First-principles data

| formula | symmetry | system | theory | remark | result |
|---|---|---|---|---|---|
| hexagonal magnesium diboride | - | - | SCAN | - | density of electronic states g(E) within roughly 0.4 eV on either side of the Fermi level 0.210 states/eV per atom |
| Cu2Sn | P4/nmm | Cd substituting for Sn, 1 in 8 | HSE06 | doubtful | substitution energy 0.3 eV |